Simulation summary

- InGaAl2P3Sb (space group Cm): DFT (PBEsol) CBM effective mass 0.25 m₀
- PbCd2S3 (space group Imm2): rev-vdW-DF2 ΔE$_f$ -0.59 eV atom⁻¹
- HgZn4Te5 (space group R3m), at 1 GPa: HSE06 hybrid DFT unit cell dimension a 4.371 angstrom, c-axis length 53.69 angstrom, density ρ 6.169 g/cm^3, nearest-neighbor distance averaged over all atoms 2.658 angstrom, shortest bond length from Zn to its first coordination sphere 2.637 angstrom, longest Zn–neighbour distance in the first coordination sphere 2.664 angstrom
- MoV$_2$ (space group Fd-3m): PET-OMAD-S (machine-learned potential) Hill shear modulus 67.23 GPa, VRH Young's modulus 182.5 GPa, C$_{11}$ 311.4 GPa, C$_{12}$ 163.4 GPa, C$_{44}$ 63.05 GPa, Poisson's ratio (Voigt–Reuss–Hill average) 0.357